formula  symmetry  system  method  result
Ga3AlN4  P-43m  N vacancy  r2SCAN with HSE06 band edges  ε(3+/2+) − Ev 0.42 eV; Ec − ε(3+/2+) 3.21 eV; ε(2+/+) − Ev 0.54 eV; Ec − ε(2+/+) 3.09 eV; ε(+/0) − Ev 3.20 eV; donor ionization energy (+/0) 0.43 eV
Ag2Ga2SeS3  C2  -  r²SCAN  dNN(Ga–S) 2.29 Å; dNN(Ga–Se) 2.40 Å; dNN(Ag–S) 2.55 Å